Calculated properties

crystal; space group; theory; ΔE_C* (MLFF energy and relaxation, not DFT-relaxed) [eV]
cubic ScCu4Ga(111) slab; F-43m; learned potential, on a structure that it relaxed and DFT didn't; 2.80